{"compound": "hexagonal molybdenum phosphide", "system": "P-site S, doped with 25% sulfur", "method": "WC", "DOS within ~0.4 eV of E_F [states/eV per atom]": 0.400}
{"compound": "Fe2CoAl", "space_group": "P4/mmm", "system": "(110) slab, 7.7-Å-thick slab", "method": "GGA-PBE", "E_vac − E_F [eV]": 4.40}
{"compound": "Na2ReIBr5", "system": "atomically thin sheet", "method": "HSE", "remark": "doubtful: it includes the strain energy of another functional's geometry", "ΔE_mix vs. isostructural 2D Na2ReI6 and 2D Na2ReBr6 [meV per atom]": 1.905}
{"compound": "Nb (niobium)", "system": "slab model of the (111) surface, approx. thickness 8 Å, Ta instead of the outermost Nb", "method": "GGA-PBE", "DOS within ~0.2 eV of E_F [states/eV per atom]": 1.251}